First-principles data

When In3Ga2P5 [I-4m2] is calculated with PBEsol, the bulk modulus is 73 GPa.

We ran PBEsol on Pb₈S₃SeTe₄ [R-3m] and found that its bulk modulus is 51 GPa.

When Sr₄Sn₂SiGe₃ [Cm] is calculated with PBEsol, the bulk modulus is 45 GPa.

When Al₈CuIr₃ [P422] is calculated with LDA, the bulk modulus is 132 GPa.

When AuAsSe₄ [P-1] is calculated with PET-OMat-S+D3(BJ) (machine-learned potential), the bulk modulus is 18 GPa.

We ran SevenNet-l3i5 (machine-learned potential) on MgZnPtO₄ [Imma] and found that its bulk modulus is 141 GPa.

When CuInSTe [I2₁2₁2₁] is calculated with PBEsol, the bulk modulus is 61 GPa.

When SrIn₅ [F-43m] is calculated with LDA, the bulk modulus is 43 GPa.

We ran SevenNet-l3i5 (machine-learned potential) on Hf2WAl3 [R-3m] and found that its bulk modulus is 110 GPa.

We ran PBEsol on Zr₃RuCd₂ [P4/mmm] and found that its bulk modulus is 120 GPa.

When In₂BiSbTe₄ [P2/m] is calculated with PBEsol, the bulk modulus is 37 GPa.

When InGa₃AlAs₅ [R3m] is calculated with PET-OMAD-S (machine-learned potential), the bulk modulus is 61 GPa.